{"compound": "H2HgF4", "space_group": "C2/m", "system": "at 3 GPa", "method": "HSE06+D3", "cell length a [Å]": 9.554, "ρ [g/cm3]": 6.213}
{"compound": "rhombohedral SrCaZrPbO6", "space_group": "R3, #146", "system": "+1.6% strain applied along the [1-100] axis", "method": "DFT (r2SCAN)", "cell length a [Å]": 5.873, "lattice constant c [Å]": 14.34, "ρ [g/cm3]": 6.141, "average nearest-neighbor distance [Å]": 2.165, "shortest bond length from Ca to its first coordination sphere [Å]": 2.382, "longest Ca–neighbour distance in the first coordination sphere [Å]": 2.482}
{"compound": "hexagonal CsLuO2", "space_group": "P6_3/mmc, #194", "method": "DFT (PBEsol)", "cell length a [Å]": 3.436, "lattice constant c [Å]": 13.44, "ρ [g/cm3]": 8.211, "average nearest-neighbor distance [Å]": 2.454, "expt.": "CsLuO2 (phase not stated): density = 7.8 g/cm³"}
{"compound": "orthorhombic BaMg2P2", "space_group": "Fddd, #70", "method": "DFT (r2SCAN)", "cell length a [Å]": 8.381, "lattice parameter b [Å]": 10.78, "lattice constant c [Å]": 11.21, "ρ [g/cm3]": 3.251, "average nearest-neighbor distance [Å]": 2.678}
{"compound": "CaBi2O6", "space_group": "P-31m", "system": "-1% biaxial strain in the (0001) plane", "method": "hybrid DFT (HSE06)", "cell length a [Å]": 5.448, "lattice constant c [Å]": 5.099, "ρ [g/cm3]": 7.018, "average nearest-neighbor distance [Å]": 2.123, "shortest bond length from Ca to its first coordination sphere [Å]": 2.417, "longest Ca–neighbour distance in the first coordination sphere [Å]": 2.417}
{"compound": "orthorhombic LaGeN2F", "space_group": "Cmcm, #63", "system": "-2.4% strain applied along the [100] axis", "method": "hybrid DFT (HSE06)", "cell length a [Å]": 3.621, "lattice parameter b [Å]": 11.03, "lattice constant c [Å]": 7.790, "ρ [g/cm3]": 5.521, "average nearest-neighbor distance [Å]": 2.032, "shortest bond length from F to its first coordination sphere [Å]": 2.566}
{"compound": "cubic MoZn7", "space_group": "Fm-3m, #225", "method": "DFT (r2SCAN)", "cell length a [Å]": 7.701, "ρ [g/cm3]": 8.052, "average nearest-neighbor distance [Å]": 2.723}
{"compound": "trigonal InAl5N6", "space_group": "P3m1, #156", "method": "DFT (r2SCAN)", "cell length a [Å]": 3.170, "lattice constant c [Å]": 15.46, "ρ [g/cm3]": 4.120, "average nearest-neighbor distance [Å]": 1.903}